We ran PBEsol on Ir on the Co site in CoSn2 (cobalt distannide) (I4/mcm) (site fraction 1/8) and found that its density of states within about 0.4 eV of the Fermi level is 0.520 states/eV per atom.

We ran EAM (force field) on Fe2Ni3Cu (P4/mmm) and found that its volume is 11.4 Å³/atom.

We ran r²SCAN+SOC on the (100) face of ScZrTiAl (P4/nmm) (t_film = 10.4 Å) and found that its density of states within about 0.2 eV of the Fermi level is 1.192 states/eV per atom.

We ran r2SCAN on Rh2NiPtGe2 (P-4m2) and found that its density is 11.05 g/cm³, its mean distance to the nearest neighbour is 2.443 Å, its mean distance from Pt to its 4 nearest neighbours is 2.485 Å and its mean distance from Ni to its 4 nearest neighbours is 2.422 Å.